Simulation summary

HISS predicts that La2Sb2Te3 in R-3m, No. 166 has a calculated band gap of 0.0 eV. GGA-PBEsol predicts that Sc5AsTe4 in Immm has a calculated band gap of 0.0 eV. LDA (VWN) gives IrPb2U in Immm, No. 71 a calculated band gap of 0.0 eV. HSE gives ScAg5As in P4/mmm (+1% biaxial strain in the (001) plane) a calculated band gap of 0.0 eV. mTASK gives AsB5P2Sb2 in R3m, No. 160 (R3m configuration, 25% heteroatomic pairs) a calculated band gap of 0.6 eV. LDA predicts that Co3Pd5Pt2 in P4/mmm, No. 123 has a calculated band gap of 0.0 eV. HSE gives ordered Ge0.5Si3.5C in Imm2, No. 44 (P = 6 GPa) a calculated band gap of 0.0 eV. LDA gives MoSe8Ta2W in P-6m2, No. 187 a calculated band gap of 0.0 eV.